First-principles data

At the MACE-MPA-0 (machine-learned potential) level, triclinic In2La2LiMg2Pt [P1, no. 1] (remark: doubtful: the cell and its end members may not have kept one structure) shows an enthalpy of mixing ΔH_mix from the Amm2 end members Mg4La2PtLi and In4La2PtLi of -49.13 meV per atom.